First-principles data

- In4BiSb3 (space group I4mm, #107), external pressure of 1 GPa: r²SCAN-L density of states within about 0.2 eV of the Fermi level 0.300 states/eV per atom
- Mg3IrAu2 (space group P4/mmm): HSE06 density of states within about 0.2 eV of the Fermi level 0.223 states/eV per atom, shear modulus (Hill average) 47.59 GPa, Young's modulus (Hill average) 123.8 GPa, elastic constant C11 161.3 GPa, elastic constant C12 69.24 GPa, elastic constant C13 89.26 GPa
- AlCo2Ni (space group P4/mmm): r²SCAN-L density of states within about 0.2 eV of the Fermi level 0.837 states/eV per atom, mean Fermi velocity 2.152 10⁵ m/s, spin polarisation near the Fermi level -71.91 %, largest spin moment on one atom 1.482 μB
- In4N3Sb (space group R3m, #160): BLYP density of states within about 0.2 eV of the Fermi level 0.188 states/eV per atom
- Ir2CuTa (space group Fm-3m, #225): PBEsol density of states within about 0.2 eV of the Fermi level 0.202 states/eV per atom, mean Fermi velocity 4.211 10⁵ m/s, shear modulus (Hill average) 61.27 GPa, Young's modulus (Hill average) 171.6 GPa, elastic constant C11 298.9 GPa, elastic constant C12 281.4 GPa
- SnGe5Si2 (space group Cmm2, #35): vdW-DF2 density of states within about 0.2 eV of the Fermi level 0.062 states/eV per atom
- TiNbCu2Si4 (space group P4mm, #99): HSE06 density of states within about 0.2 eV of the Fermi level 0.156 states/eV per atom
- HfZr4Ag (space group P4/mmm, #123): r2SCAN density of states within about 0.2 eV of the Fermi level 1.058 states/eV per atom